## Ca₁₂Si₃GeO₄ (Pmm2)
PBEsol results
ΔH_mix relative to Ca₃SiO (Imma) and Ca₃GeO (Imma): 0.014 meV/atom